Calculated properties

compound & symmetry & case & functional & remark & result \\
\hline
Ir3NiSi2 & P-4m2 & - & r²SCAN+rVV10 & - & DOS within ~0.4 eV of E_F 0.558 states/eV per atom \\
molybdenum disulfide (MoS2) & R-3m & lattice parameters set to HfS2 values & PBEsol+DMFT & - & maximum PM-phase persistent d-shell moment 1.240 Bohr magnetons; highest instantaneous on-site magnetic moment of the d electrons 2.159 Bohr magnetons; quasi-particle mass in units of the bare band mass 2.239 \\
NiCu & I41/amd & on the lattice of AuCu & r2SCAN meta-GGA & - & Drude plasma energy ħω_p along the c axis 5.615 eV; orientationally averaged ρλ figure of merit 10.34 10⁻¹⁶ Ω m²; (ρλ)_ab 9.214 10⁻¹⁶ Ω m²; ρλ along the c-axis 13.69 10⁻¹⁶ Ω m² \\
Be2ZnCd3Te6 & P1 & - & r2SCAN meta-GGA & - & E_form -0.51 eV/atom \\
Zn2SiGePAs3 & P1 & - & DFT (PBEsol) & - & hole effective mass (harmonic mean over directions) 0.162 mₑ; Voigt–Reuss–Hill shear modulus 44.68 GPa; Hill-averaged Young's modulus 111.9 GPa; maximum phonon frequency at Γ (simulation cell) 440.4 cm⁻¹; formation energy referenced to the C2 phases of Zn2Si2PAs3 and Zn2Ge2PAs3 0.167 meV atom⁻¹; Poisson's ratio from the Hill-averaged bulk and shear moduli 0.253 \\
GeSi3 & P-6m2 & -1% biaxial strain parallel to (0001) & GFN1-xTB (tight binding) & - & volume per atom 22.2 Å³/atom \\
Na2LiPSe4 & I-4 & - & PET-OMat-S (machine-learned potential) & doubtful: the cell is unstable against strain in DFT & C44 12.16 GPa; Poisson's ratio from the Hill-averaged bulk and shear moduli 0.343; polycrystalline longitudinal sound velocity 3.185 km s⁻¹; polycrystalline transverse sound velocity 1.559 km s⁻¹; Debye temperature (elastic) 177.3 K \\
Nb5Al & Cmmm & - & TM & - & DOS within ~0.2 eV of E_F 0.903 states/eV per atom \\